orthorhombic beryllium titanium nitride (BeTiN2) (space group Pna2_1), (110) slab by r2SCAN -> ionization potential 5.71 eV
triclinic cesium tungsten oxide (Cs2W2O7) (space group P-1), (001) slab by r2SCAN -> ionization potential 6.72 eV
GdSI (space group Pmmn), (001) surface by r2SCAN+rVV10 -> ionization potential 6.95 eV
olivine LiFePO4, (101) slab by r2SCAN -> ionization potential 3.16 eV
KPb3SnV3O12 (space group P-3), (0001) surface by r2SCAN -> ionization potential 5.65 eV
rhombohedral CdInPS (space group R3m), (11-20) slab by r2SCAN+rVV10 -> ionization potential 5.78 eV
tetragonal Li2Ba4Si4O12Te (space group I-42m), (101) slab by r2SCAN -> ionization potential 4.00 eV
TlCu18In8Ga9O36 (space group P-3m1), (10-10) surface by r2SCAN -> ionization potential 4.97 eV